Relaxed structures from a DFT study of Ge at the coincidence interface of Ru(0001) with N-terminated TiN(111)

They can include metastable forms and reference structures, such as a clean host or a free molecule. Learned potentials proposed many of the starting structures, and made any amorphous part.

A periodic cell (GeN52Ru95Ti39), relaxed in r2SCAN with the first 42 atoms held:
187
Lattice="10.8172 0 0 -5.4086 9.368 0 0 0 21.232" pbc="T T T"
Ti 9.142 0.447 17.533
Ti 2.053 4.12 17.533
Ti -0.006 6.266 17.526
Ti 2.904 6.96 17.526
Ti -2.039 8.423 17.533
Ti 0.849 9.133 17.526
Ti 4.146 1.973 17.613
Ti 7.047 2.635 17.568
Ti -0.863 3.334 17.613
Ti 4.995 4.84 17.568
Ti -2.886 5.515 17.568
Ti 5.872 7.684 17.613
Ti 1.249 1.207 17.658
N 6.658 4.33 18.434
N 5.812 1.442 18.498
N 8.687 2.13 18.496
N 3.737 3.673 18.496
N -1.236 5.042 18.498
N 4.58 6.506 18.498
N -3.269 7.188 18.496
N 1.652 5.78 18.646
N -0.401 7.94 18.646
N 2.496 8.638 18.646
N 2.963 0.699 18.653
N 0.832 2.946 18.653
N 5.36 9.345 18.653
Ru 1.287 4.35 20.306
Ru -1.457 8.971 20.306
Ru 3.917 9.037 20.306
Ru 2.669 1.918 20.371
Ru 5.381 1.933 20.412
Ru 8.085 2.048 20.424
Ru -0.076 2.082 20.371
Ru 3.967 4.235 20.424
Ru 6.658 4.33 20.426
Ru -1.445 4.423 20.412
Ru 2.571 6.641 20.393
Ru 5.22 6.634 20.412
Ru -2.897 6.708 20.424
Ru -0.116 6.714 20.393
Ru -4.254 8.991 20.371
Ru 1.291 9.004 20.393
Ru -0.107 0.437 1.222
Ru 2.592 0.42 1.207
Ru 5.293 0.417 1.222
Ru 8.013 0.434 1.208
Ru -1.442 2.778 1.238
Ru 1.259 2.768 1.206
Ru 3.948 2.753 1.241
Ru -2.817 5.113 1.249
Ru -0.089 5.11 1.219
Ru 2.601 5.106 1.212
Ru -4.177 7.464 1.237
Ru -1.461 7.456 1.21
Ru 1.247 7.454 1.207
Ru 3.948 7.469 1.222
Ru 6.661 2.775 1.251
Ru 5.305 5.107 1.251
Ru 1.253 4.336 3.338
Ru -0.109 6.674 3.339
Ru 2.598 6.67 3.338
Ru -1.458 9.009 3.338
Ru 1.247 9.016 3.339
Ru 3.943 9.02 3.341
Ru -0.104 1.996 3.355
Ru 2.601 1.982 3.369
Ru 5.31 1.984 3.36
Ru 8.008 1.993 3.364
Ru -1.459 4.345 3.354
Ru 3.954 4.328 3.358
Ru 6.654 4.331 3.364
Ru -2.814 6.671 3.35
Ru 5.292 6.669 3.369
Ru -4.167 9.014 3.355
Ru -0.107 0.426 5.495
Ru 2.602 0.433 5.488
Ru 5.296 0.433 5.517
Ru 7.996 0.431 5.503
Ru -1.469 2.772 5.485
Ru 1.245 2.779 5.483
Ru 3.94 2.775 5.505
Ru 6.644 2.777 5.513
Ru -2.815 5.105 5.504
Ru -0.109 5.11 5.518
Ru 2.596 5.119 5.511
Ru 5.307 5.123 5.514
Ru -4.161 7.447 5.487
Ru -1.458 7.454 5.513
Ru 1.244 7.455 5.511
Ru 3.949 7.454 5.511
Ru -0.117 1.977 7.559
Ru 2.581 1.989 7.611
Ru 7.98 1.999 7.636
Ru -1.47 4.327 7.641
Ru 1.25 4.333 7.604
Ru 3.969 4.351 7.638
Ru -2.81 6.644 7.625
Ru -0.1 6.666 7.647
Ru 2.592 6.688 7.644
Ru -4.168 9.021 7.577
Ru -1.466 9.012 7.61
Ru 1.227 9.008 7.639
Ru 3.953 9.035 7.59
Ru 5.297 2.002 7.654
Ru 6.649 4.334 7.683
Ru 5.303 6.679 7.66
Ru 7.955 0.386 9.687
Ru 2.639 0.478 9.664
Ru 5.287 0.461 9.701
Ru -1.503 2.657 9.693
Ru 1.186 2.775 9.658
Ru 3.866 2.856 9.687
Ru -0.144 5.067 9.703
Ru 2.552 5.152 9.687
Ru -4.041 7.44 9.685
Ru -1.419 7.476 9.682
Ru 1.241 7.456 9.725
Ru 3.973 7.463 9.73
Ge -0.049 0.386 9.752
Ru 6.576 2.727 9.801
Ru -2.737 5.059 9.78
Ru 5.293 5.213 9.801
N 6.653 4.331 11.303
N 5.856 1.427 11.477
N -1.237 5.091 11.479
N 1.652 5.792 11.467
N 4.551 6.496 11.485
N -0.388 7.944 11.459
N 2.516 8.63 11.46
N 2.905 0.693 11.634
N 8.8 2.162 11.592
N 0.845 2.892 11.639
N 3.731 3.574 11.58
N -3.353 7.252 11.593
N -0.027 0.052 11.669
Ti 4.601 0.23 12.543
Ti 7.537 0.955 12.52
Ti 2.502 2.378 12.504
Ti 5.422 3.091 12.498
Ti 8.351 3.877 12.472
Ti 0.432 4.596 12.544
Ti 3.308 5.264 12.522
Ti 6.211 6.026 12.492
Ti -1.666 6.77 12.529
Ti -0.403 1.734 12.616
Ti 1.255 7.455 12.572
Ti 4.143 8.164 12.583
Ti -3.76 8.896 12.554
N 4.171 1.936 13.846
N 7.071 2.657 13.806
N 5.003 4.812 13.807
N -2.914 5.522 13.806
N -0.002 6.255 13.823
N 2.913 6.967 13.83
N 0.838 9.14 13.825
N 9.149 0.478 13.871
N 1.254 1.212 13.917
N -0.842 3.386 13.858
N 2.075 4.097 13.855
N 5.829 7.682 13.852
N -2.067 8.421 13.856
Ti 5.825 1.429 15.035
Ti 3.746 3.621 15.036
Ti 6.659 4.332 15
Ti -1.227 5.052 15.033
Ti 1.672 5.804 15.038
Ti 4.563 6.501 15.039
Ti -3.32 7.208 15.044
Ti -0.401 7.917 15.04
Ti 2.474 8.651 15.044
Ti 2.925 0.737 15.078
Ti 8.72 2.167 15.05
Ti 0.835 2.899 15.089
Ti -5.406 9.365 15.092
N 7.492 0.965 16.243
N 5.408 3.128 16.209
N 8.323 3.851 16.214
N 3.324 5.288 16.239
N 6.243 6.013 16.212
N -1.661 6.74 16.239
N 4.584 0.247 16.256
N -0.403 1.689 16.29
N 2.494 2.402 16.289
N 0.417 4.577 16.258
N 1.249 7.453 16.264
N 4.16 8.17 16.259
N -3.746 8.905 16.289

A periodic cell (GeN52Ru95Ti39), relaxed in r2SCAN with the first 42 atoms held:
187
Lattice="10.8172 0 0 -5.4086 9.368 0 0 0 21.232" pbc="T T T"
Ti 9.142 0.447 17.533
Ti 2.053 4.12 17.533
Ti -0.006 6.266 17.526
Ti 2.904 6.96 17.526
Ti -2.039 8.423 17.533
Ti 0.849 9.133 17.526
Ti 4.146 1.973 17.613
Ti 7.047 2.635 17.568
Ti -0.863 3.334 17.613
Ti 4.995 4.84 17.568
Ti -2.886 5.515 17.568
Ti 5.872 7.684 17.613
Ti 1.249 1.207 17.658
N 6.658 4.33 18.434
N 5.812 1.442 18.498
N 8.687 2.13 18.496
N 3.737 3.673 18.496
N -1.236 5.042 18.498
N 4.58 6.506 18.498
N -3.269 7.188 18.496
N 1.652 5.78 18.646
N -0.401 7.94 18.646
N 2.496 8.638 18.646
N 2.963 0.699 18.653
N 0.832 2.946 18.653
N 5.36 9.345 18.653
Ru 1.287 4.35 20.306
Ru -1.457 8.971 20.306
Ru 3.917 9.037 20.306
Ru 2.669 1.918 20.371
Ru 5.381 1.933 20.412
Ru 8.085 2.048 20.424
Ru -0.076 2.082 20.371
Ru 3.967 4.235 20.424
Ru 6.658 4.33 20.426
Ru -1.445 4.423 20.412
Ru 2.571 6.641 20.393
Ru 5.22 6.634 20.412
Ru -2.897 6.708 20.424
Ru -0.116 6.714 20.393
Ru -4.254 8.991 20.371
Ru 1.291 9.004 20.393
Ru -0.103 0.43 1.208
Ru 2.597 0.413 1.21
Ru 5.298 0.409 1.224
Ru 8.016 0.424 1.209
Ru 3.953 2.746 1.241
Ru -1.436 2.771 1.237
Ru 1.263 2.759 1.21
Ru 6.664 2.767 1.249
Ru -2.81 5.105 1.247
Ru -0.084 5.101 1.219
Ru 2.605 5.098 1.21
Ru 5.311 5.096 1.248
Ru -1.456 7.449 1.212
Ru 1.251 7.447 1.206
Ru -4.171 7.459 1.237
Ru 3.952 7.46 1.231
Ru 1.261 4.314 3.338
Ru -2.801 6.654 3.349
Ru -0.099 6.657 3.339
Ru 2.607 6.654 3.341
Ru -1.45 8.993 3.342
Ru 1.257 8.999 3.348
Ru 3.955 9.005 3.338
Ru -0.092 1.979 3.354
Ru 2.611 1.967 3.362
Ru 5.321 1.968 3.36
Ru 8.017 1.98 3.351
Ru -1.449 4.325 3.356
Ru 3.964 4.31 3.364
Ru 6.668 4.312 3.358
Ru 5.306 6.652 3.355
Ru -4.158 8.998 3.362
Ru -0.086 0.402 5.489
Ru 2.61 0.406 5.5
Ru 5.313 0.402 5.526
Ru 8.002 0.407 5.493
Ru -1.449 2.734 5.499
Ru 1.251 2.743 5.499
Ru 6.66 2.747 5.507
Ru 3.961 2.751 5.506
Ru -2.797 5.075 5.508
Ru -0.094 5.079 5.522
Ru 2.611 5.078 5.499
Ru 5.322 5.08 5.494
Ru -4.132 7.435 5.481
Ru -1.439 7.428 5.511
Ru 1.251 7.433 5.496
Ru 3.969 7.425 5.515
Ru -0.093 1.94 7.604
Ru 2.61 1.959 7.612
Ru 7.998 1.959 7.636
Ru 1.265 4.291 7.613
Ru 3.993 4.32 7.647
Ru -2.778 6.607 7.619
Ru -0.076 6.63 7.641
Ru 2.612 6.64 7.599
Ru 5.347 6.622 7.602
Ru -4.143 8.978 7.607
Ru -1.451 8.981 7.622
Ru 3.957 8.996 7.556
Ru 5.322 1.96 7.662
Ru -1.452 4.282 7.653
Ru 6.663 4.292 7.684
Ru 1.254 8.97 7.652
Ge 4.047 7.399 9.64
Ru -0.077 0.307 9.672
Ru 7.998 0.318 9.714
Ru 2.626 0.446 9.662
Ru 5.301 0.398 9.728
Ru -1.488 2.61 9.688
Ru 1.197 2.736 9.656
Ru 3.896 2.821 9.695
Ru -0.121 5.05 9.703
Ru 2.576 5.098 9.694
Ru -3.971 7.425 9.678
Ru -1.377 7.434 9.673
Ru 1.254 7.391 9.724
Ru 6.618 2.654 9.794
Ru -2.722 5.031 9.79
Ru 5.331 5.161 9.818
N 6.666 4.35 11.32
N 5.826 1.453 11.475
N -1.242 5.106 11.473
N 1.648 5.824 11.454
N 4.51 6.542 11.51
N -0.4 7.97 11.458
N 2.908 0.706 11.628
N 8.776 2.206 11.592
N 0.856 2.929 11.626
N 3.711 3.609 11.565
N -3.369 7.258 11.596
N 2.476 8.687 11.556
N 10.768 0.032 11.655
Ti 7.51 1 12.519
Ti -0.395 1.739 12.516
Ti 2.506 2.396 12.508
Ti 5.406 3.127 12.49
Ti 8.341 3.914 12.502
Ti 3.287 5.295 12.539
Ti 6.186 6.045 12.493
Ti -1.674 6.791 12.534
Ti -3.788 8.918 12.513
Ti 4.59 0.247 12.563
Ti 0.418 4.617 12.55
Ti 1.245 7.481 12.575
Ti 4.114 8.213 12.621
N 4.161 1.953 13.844
N 7.061 2.679 13.815
N -0.844 3.393 13.848
N 4.995 4.826 13.806
N -2.923 5.544 13.809
N -0.013 6.272 13.827
N 2.901 6.983 13.843
N 0.823 9.16 13.837
N 9.144 0.504 13.875
N 1.242 1.224 13.9
N 2.064 4.11 13.854
N 5.821 7.698 13.86
N -2.079 8.436 13.858
Ti 5.812 1.448 15.04
Ti 8.726 2.175 15.039
Ti 3.74 3.631 15.036
Ti 6.654 4.344 15.006
Ti -1.235 5.072 15.039
Ti 1.66 5.812 15.044
Ti 4.558 6.512 15.048
Ti -3.325 7.222 15.04
Ti -0.407 7.927 15.048
Ti 0 0.014 15.089
Ti 2.915 0.745 15.075
Ti 0.825 2.913 15.072
Ti 2.458 8.66 15.055
N 7.489 0.976 16.243
N 5.402 3.138 16.212
N 8.32 3.86 16.212
N 3.319 5.297 16.241
N 6.237 6.025 16.214
N -1.665 6.747 16.242
N 4.576 0.257 16.257
N -0.407 1.698 16.287
N 2.487 2.408 16.285
N 0.412 4.58 16.257
N 1.242 7.46 16.27
N 4.156 8.181 16.26
N -3.751 8.915 16.289

A periodic cell (GeN52Ru95Ti39), relaxed in r2SCAN with the first 42 atoms held:
187
Lattice="10.8172 0 0 -5.4086 9.368 0 0 0 21.232" pbc="T T T"
Ti 9.142 0.447 17.533
Ti 2.053 4.12 17.533
Ti -0.006 6.266 17.526
Ti 2.904 6.96 17.526
Ti -2.039 8.423 17.533
Ti 0.849 9.133 17.526
Ti 4.146 1.973 17.613
Ti 7.047 2.635 17.568
Ti -0.863 3.334 17.613
Ti 4.995 4.84 17.568
Ti -2.886 5.515 17.568
Ti 5.872 7.684 17.613
Ti 1.249 1.207 17.658
N 6.658 4.33 18.434
N 5.812 1.442 18.498
N 8.687 2.13 18.496
N 3.737 3.673 18.496
N -1.236 5.042 18.498
N 4.58 6.506 18.498
N -3.269 7.188 18.496
N 1.652 5.78 18.646
N -0.401 7.94 18.646
N 2.496 8.638 18.646
N 2.963 0.699 18.653
N 0.832 2.946 18.653
N 5.36 9.345 18.653
Ru 1.287 4.35 20.306
Ru -1.457 8.971 20.306
Ru 3.917 9.037 20.306
Ru 2.669 1.918 20.371
Ru 5.381 1.933 20.412
Ru 8.085 2.048 20.424
Ru -0.076 2.082 20.371
Ru 3.967 4.235 20.424
Ru 6.658 4.33 20.426
Ru -1.445 4.423 20.412
Ru 2.571 6.641 20.393
Ru 5.22 6.634 20.412
Ru -2.897 6.708 20.424
Ru -0.116 6.714 20.393
Ru -4.254 8.991 20.371
Ru 1.291 9.004 20.393
Ru -0.108 0.437 1.21
Ru 2.594 0.42 1.21
Ru 5.293 0.414 1.22
Ru 8.013 0.429 1.21
Ru -1.442 2.776 1.244
Ru 1.258 2.768 1.21
Ru 3.95 2.753 1.243
Ru -0.087 5.108 1.22
Ru 2.599 5.107 1.21
Ru -4.174 7.463 1.244
Ru -1.46 7.457 1.21
Ru 1.248 7.453 1.21
Ru 3.946 7.471 1.219
Ru 6.66 2.778 1.252
Ru -2.817 5.111 1.252
Ru 5.309 5.104 1.252
Ru 1.253 4.332 3.342
Ru -0.107 6.673 3.346
Ru 2.6 6.671 3.346
Ru -1.457 9.009 3.342
Ru 1.249 9.015 3.347
Ru 3.947 9.017 3.341
Ru -0.102 1.993 3.356
Ru 2.603 1.983 3.356
Ru 5.308 1.98 3.353
Ru 8.012 1.991 3.352
Ru -1.451 4.339 3.353
Ru 3.953 4.326 3.352
Ru 6.657 4.331 3.384
Ru -2.814 6.673 3.353
Ru 5.294 6.673 3.352
Ru -4.167 9.013 3.355
Ru -0.104 0.423 5.493
Ru 2.6 0.433 5.493
Ru 5.298 0.434 5.522
Ru 8.005 0.425 5.509
Ru -1.458 2.764 5.498
Ru 1.241 2.771 5.493
Ru 3.944 2.773 5.498
Ru 6.647 2.771 5.483
Ru -2.808 5.107 5.485
Ru -0.108 5.107 5.522
Ru 2.596 5.116 5.509
Ru 5.306 5.119 5.483
Ru -4.159 7.458 5.498
Ru -1.455 7.454 5.509
Ru 1.245 7.454 5.512
Ru 3.956 7.456 5.522
Ru -0.109 1.981 7.604
Ru 2.593 1.996 7.605
Ru 7.996 1.998 7.638
Ru 1.254 4.33 7.619
Ru 3.964 4.336 7.64
Ru -2.814 6.659 7.639
Ru -0.099 6.67 7.649
Ru 2.596 6.683 7.65
Ru -4.154 9.016 7.605
Ru -1.464 9.009 7.62
Ru 1.238 9.009 7.649
Ru 3.947 9.023 7.621
Ru 5.286 1.997 7.661
Ru -1.457 4.313 7.66
Ge 6.654 4.332 7.697
Ru 5.315 6.683 7.661
Ru -0.072 0.379 9.659
Ru 7.997 0.371 9.685
Ru 2.625 0.48 9.659
Ru 5.283 0.456 9.697
Ru -1.496 2.655 9.688
Ru 1.187 2.768 9.659
Ru 3.87 2.859 9.688
Ru -0.123 5.081 9.696
Ru 2.549 5.149 9.684
Ru -4.048 7.478 9.688
Ru -1.408 7.476 9.684
Ru 1.241 7.454 9.74
Ru 3.982 7.458 9.7
Ru 6.558 2.715 9.923
Ru -2.717 5.052 9.924
Ru 5.302 5.225 9.928
N 6.657 4.329 11.281
N 5.856 1.441 11.462
N -1.256 5.081 11.463
N 1.653 5.789 11.474
N 4.557 6.473 11.464
N -0.389 7.939 11.468
N 2.492 8.632 11.471
N 10.785 0.018 11.63
N 2.923 0.693 11.629
N 8.784 2.184 11.587
N 0.86 2.914 11.631
N 3.737 3.562 11.588
N -3.36 7.246 11.585
Ti 7.541 0.955 12.527
Ti -0.393 1.711 12.507
Ti 2.507 2.378 12.508
Ti 3.296 5.254 12.524
Ti -1.674 6.782 12.527
Ti -3.772 8.902 12.507
Ti 4.604 0.231 12.553
Ti 5.409 3.086 12.554
Ti 8.362 3.871 12.554
Ti 0.421 4.601 12.552
Ti 6.21 6.036 12.552
Ti 1.251 7.454 12.577
Ti 4.136 8.161 12.554
N 4.171 1.935 13.849
N 7.074 2.655 13.814
N -0.84 3.373 13.85
N 5 4.809 13.814
N -2.915 5.528 13.813
N -0.008 6.255 13.823
N 2.917 6.963 13.825
N 5.829 7.682 13.849
N 0.841 9.142 13.824
N 9.159 0.474 13.852
N 1.25 1.208 13.9
N 2.068 4.093 13.852
N -2.069 8.425 13.851
Ti 5.831 1.43 15.04
Ti 8.726 2.163 15.038
Ti 3.747 3.623 15.038
Ti 6.659 4.33 15.022
Ti -1.235 5.065 15.039
Ti 1.67 5.8 15.04
Ti 4.561 6.497 15.04
Ti -3.316 7.205 15.037
Ti -0.392 7.915 15.04
Ti 2.471 8.645 15.041
Ti 2.927 0.734 15.071
Ti 0.82 2.897 15.071
Ti 5.409 9.361 15.071
N 7.497 0.96 16.243
N 5.406 3.126 16.216
N 8.327 3.848 16.216
N 3.32 5.29 16.242
N 6.242 6.018 16.215
N -1.659 6.743 16.242
N 4.581 0.247 16.255
N -0.401 1.684 16.285
N 2.487 2.399 16.284
N 0.416 4.573 16.254
N 1.25 7.453 16.266
N 4.161 8.171 16.255
N -3.746 8.908 16.284

A slab (GeN52Ru96Ti39), relaxed in r2SCAN with the first 42 atoms held:
188
Lattice="10.8172 0 0 -5.4086 9.368 0 0 0 32.32" pbc="T T F"
Ti 9.144 0.447 12.426
Ti 2.055 4.119 12.426
Ti -0.004 6.265 12.419
Ti 2.906 6.959 12.419
Ti -2.037 8.423 12.426
Ti 0.85 9.132 12.419
Ti 4.148 1.972 12.506
Ti 7.049 2.635 12.461
Ti -0.861 3.333 12.506
Ti 4.997 4.84 12.461
Ti -2.885 5.514 12.461
Ti 5.874 7.683 12.506
Ti 1.251 1.207 12.551
N 6.66 4.33 13.327
N 5.814 1.442 13.391
N 8.689 2.129 13.389
N 3.739 3.672 13.389
N -1.234 5.041 13.391
N 4.582 6.506 13.391
N -3.267 7.187 13.389
N 2.965 0.698 13.546
N 0.834 2.946 13.546
N 1.654 5.78 13.539
N -0.399 7.939 13.539
N 2.498 8.637 13.539
N 5.362 9.345 13.546
Ru 1.289 4.349 15.199
Ru -1.455 8.971 15.199
Ru 3.919 9.037 15.199
Ru 2.671 1.917 15.264
Ru 5.382 1.933 15.306
Ru 8.087 2.047 15.318
Ru -0.074 2.081 15.264
Ru 3.969 4.234 15.318
Ru 6.66 4.33 15.319
Ru -1.444 4.422 15.306
Ru 2.573 6.64 15.287
Ru 5.222 6.634 15.306
Ru -2.895 6.707 15.318
Ru -0.114 6.713 15.287
Ru -4.252 8.99 15.264
Ru 1.293 9.004 15.287
Ge 9.17 0.492 5.173
N 10.722 0.038 6.448
N 8.771 2.061 6.442
N 2.584 8.731 6.434
N 2.892 0.721 6.502
N 5.837 1.438 6.53
N 0.822 2.879 6.541
N 3.745 3.608 6.501
N 6.679 4.315 6.486
N -1.25 5.035 6.49
N 1.672 5.79 6.486
N 4.586 6.509 6.53
N -3.331 7.228 6.492
N -0.401 7.935 6.486
Ti 8.333 3.829 7.23
Ti 1.264 7.468 7.222
Ti -3.759 8.894 7.247
Ti 4.556 0.236 7.278
Ti 2.51 2.412 7.29
Ti 5.405 3.136 7.273
Ti 0.427 4.591 7.276
Ti 3.334 5.285 7.272
Ti 6.264 5.997 7.269
Ti -1.66 6.728 7.256
Ti 7.423 0.986 7.405
Ti -0.361 1.737 7.427
Ti 4.183 8.112 7.413
N 0.008 6.253 8.745
N 9.164 0.486 8.833
N 1.238 1.2 8.794
N 4.149 1.928 8.783
N 7.092 2.643 8.765
N -0.835 3.355 8.774
N 2.084 4.093 8.782
N 5.004 4.8 8.773
N -2.912 5.525 8.754
N 2.918 6.986 8.756
N 5.829 7.709 8.773
N -2.086 8.42 8.762
N 0.846 9.132 8.755
Ti 2.897 0.736 9.949
Ti 5.794 1.431 9.946
Ti 3.737 3.615 9.923
Ti 6.667 4.319 9.89
Ti -1.215 5.041 9.915
Ti 1.68 5.795 9.909
Ti -3.317 7.215 9.914
Ti -0.404 7.928 9.906
Ti 2.488 8.651 9.946
Ti 0.004 0.003 9.983
Ti 8.742 2.151 9.958
Ti 0.841 2.899 9.977
Ti 4.582 6.497 9.95
N 4.575 0.238 11.142
N 7.485 0.965 11.138
N 5.407 3.124 11.108
N 8.33 3.854 11.108
N 0.421 4.577 11.142
N 3.328 5.291 11.128
N 6.247 6.015 11.104
N -1.658 6.735 11.115
N 1.244 7.449 11.142
N -0.4 1.693 11.188
N 2.497 2.399 11.177
N 4.162 8.169 11.155
N -3.742 8.897 11.176
Ru -0.103 0.438 17.336
Ru 2.595 0.418 17.337
Ru 5.296 0.414 17.346
Ru 8.018 0.43 17.336
Ru 1.263 2.765 17.336
Ru -0.083 5.107 17.346
Ru 2.604 5.104 17.336
Ru -1.458 7.456 17.336
Ru 1.251 7.453 17.334
Ru 3.951 7.47 17.346
Ru -1.435 2.776 17.364
Ru 3.953 2.75 17.364
Ru 6.665 2.775 17.373
Ru -2.813 5.112 17.373
Ru 5.311 5.104 17.373
Ru -4.172 7.465 17.364
Ru -0.094 1.992 19.491
Ru 2.607 1.98 19.491
Ru 5.317 1.984 19.484
Ru 8.018 1.994 19.484
Ru -1.451 4.337 19.484
Ru 1.26 4.327 19.472
Ru 3.961 4.322 19.485
Ru 6.662 4.33 19.495
Ru -2.81 6.672 19.485
Ru -0.102 6.671 19.466
Ru 2.607 6.669 19.466
Ru 5.303 6.668 19.484
Ru -4.162 9.015 19.491
Ru -1.456 9.009 19.472
Ru 1.255 9.016 19.466
Ru 3.957 9.02 19.471
Ru -0.101 0.427 21.64
Ru 2.607 0.427 21.64
Ru 5.31 0.424 21.637
Ru 8.014 0.424 21.632
Ru -1.449 2.769 21.634
Ru 1.253 2.771 21.64
Ru 3.956 2.768 21.634
Ru 6.663 2.768 21.639
Ru -2.802 5.113 21.639
Ru -0.096 5.114 21.637
Ru 2.602 5.113 21.632
Ru 5.308 5.112 21.639
Ru -4.156 7.455 21.634
Ru -1.448 7.456 21.633
Ru 1.253 7.454 21.626
Ru 3.954 7.455 21.637
Ru -0.099 1.988 23.771
Ru 2.605 1.989 23.771
Ru 5.309 1.989 23.769
Ru 8.015 1.988 23.768
Ru -1.451 4.331 23.769
Ru 1.253 4.331 23.766
Ru 3.956 4.33 23.768
Ru 6.661 4.331 23.77
Ru -2.803 6.675 23.768
Ru -0.099 6.674 23.767
Ru 2.604 6.673 23.767
Ru 5.309 6.673 23.769
Ru -4.155 9.015 23.771
Ru -1.451 9.015 23.767
Ru 1.254 9.014 23.767
Ru 3.957 9.015 23.767
Ru -0.097 0.428 25.817
Ru 2.606 0.429 25.817
Ru 5.313 0.426 25.814
Ru 8.015 0.426 25.814
Ru -1.449 2.77 25.813
Ru 1.254 2.77 25.817
Ru 3.959 2.769 25.813
Ru 6.663 2.769 25.812
Ru -2.801 5.113 25.812
Ru -0.097 5.115 25.814
Ru 2.605 5.113 25.814
Ru 5.309 5.112 25.812
Ru -4.155 7.454 25.813
Ru -1.449 7.455 25.814
Ru 1.254 7.454 25.812
Ru 3.955 7.453 25.814
